DFT results

the reactant complex of the gas-phase silylation MoBr4 + SiH4 → Mo(SiH3)Br3 + HBr, triplet
functional: PW6B95-D3(BJ)//ωB97X-D3(BJ)
remark: not checked against measurements
enthalpy at 298 K relative to the separated reactants: -8.3 kJ/mol

reactant complex of the gas-phase ligand exchange MoCp(CO)2(NO) + AlH3 → MoH(CO)2(NO) + AlH2Cp, S = 0
functional: ωB97M-V//ωB97X-D3(BJ)
remark: not checked against measurements
enthalpy at 298 K relative to the separated reactants: -68.2 kJ/mol

an intermediate of the gas-phase addition MoO2F2 + HCHO → Mo(HCOO)(OH)F2, singlet, whose only reacting bonds are the old H-C and the new C-O
functional: ωB97M-V//ωB97X-D3(BJ)
remark: not checked against measurements
enthalpy at 298 K relative to the separated reactants: -12.2 kJ/mol

intermediate in the gas-phase ligand-exchange reaction TiF₄ + Al(CH₃)₃ → Ti(CH₃)F₃ + Al(CH₃)₂F, S = 0, new bonds formed and old bonds not yet broken
functional: PBE0-D3(BJ)//ωB97X-D3(BJ)
remark: not checked against measurements
enthalpy at 298 K relative to the separated reactants: -59.2 kJ/mol

reactant complex of the gas-phase ligand exchange Pt(MeCp)(CH3)3 + AlI3 → Pt(MeCp)(CH3)2I + Al(CH3)I2, S = 0
functional: PBE0-D3(BJ)//ωB97X-D3(BJ)
remark: not checked against measurements
enthalpy at 298 K relative to the separated reactants: -107.4 kJ/mol

pre-reactive complex for gas-phase ligand exchange between AlF₃ and Zn(C₂H₅)₂ to form Al(C₂H₅)F₂ and Zn(C₂H₅)F, S = 0
functional: r2SCAN-D4//ωB97X-D3(BJ)
remark: not checked against measurements
enthalpy at 298 K relative to the separated reactants: -62.1 kJ/mol

intermediate in the gas-phase ligand-exchange reaction MoOCl₄ + AlH(CH₃)₂ → MoH(O)Cl₃ + Al(CH₃)₂Cl, S = 0, new bonds formed and old bonds not yet broken
functional: r2SCAN-D4//ωB97X-D3(BJ) (ωB97X-V for some structures)
remark: not checked against measurements
enthalpy at 298 K relative to the separated reactants: -104.3 kJ/mol

reactant complex (RC) for MoOCl₄ + Si(OH)₂(OSiH₃)₂ → MoO(OSi(OH)(OSiH₃)₂)Cl₃ + HCl in the gas phase, singlet; second reactant: a molecular model of a geminal silanol; surface modeled: silica
functional: r2SCAN-D4//ωB97X-D3(BJ)
remark: not checked against measurements
enthalpy at 298 K relative to the separated reactants: -62.8 kJ/mol